First-principles data

Q: What does r2SCAN give for MoTeO6 (R-3)?
A: The incompressibility is 78 GPa.

Task: estimate the r2SCAN result for tetragonal Ba$_{3}$GeO$_{5}$ (I4/mcm, tetragonal).
Answer: incompressibility 78 GPa

Task: estimate the r2SCAN result for orthorhombic Sc$_{2}$AuGa$_{3}$ (Pmm2, orthorhombic).
Answer: incompressibility 99 GPa

Task: estimate the r2SCAN result for tetragonal Ce$_{2}$N$_{2}$Te (I4/mmm, tetragonal).
Answer: incompressibility 80 GPa

Task: estimate the r2SCAN result for tetragonal Pd$_{5}$Au$_{4}$Al$_{4}$ (I4/m, tetragonal).
Answer: incompressibility 159 GPa

Task: estimate the r2SCAN result for rhombohedral Sc$_{3}$PdZn$_{8}$ (R3m, rhombohedral).
Answer: incompressibility 100 GPa

Task: estimate the r2SCAN result for rhombohedral Ca$_{2}$MgCu$_{3}$ (R-3m, rhombohedral).
Answer: incompressibility 54 GPa

Task: estimate the r2SCAN result for tetragonal BaAg$_{8}$Zn$_{4}$ (I4/mmm, tetragonal).
Answer: incompressibility 78 GPa

Q: What does r²SCAN+rVV10 give for LaYTe3 (Pnma)?
A: The incompressibility is 55 GPa.

Task: estimate the r2SCAN result for Sc4As2PSe (P2/m).
Answer: incompressibility 94 GPa

Q: What does r2SCAN give for TiRhCu2 (I4/mmm)?
A: The incompressibility is 188 GPa.

Task: estimate the r²SCAN+rVV10 result for CsICl2 (R-3m).
Answer: incompressibility 16 GPa

Q: What does r2SCAN give for tetragonal CuMg$_{7}$O$_{8}$ (P4/mmm, tetragonal)?
A: The incompressibility is 171 GPa.

Q: What does r2SCAN give for tetragonal La$_{2}$Ni$_{3}$PdP$_{4}$ (P-4m2, tetragonal)?
A: The incompressibility is 137 GPa.

Task: estimate the r2SCAN result for monoclinic Ti$_{3}$NbFe (C2/m, monoclinic).
Answer: incompressibility 126 GPa

Q: What does r2SCAN give for monoclinic Bi$_{5}$O$_{2}$S$_{5}$ (C2/m, monoclinic)?
A: The incompressibility is 45 GPa.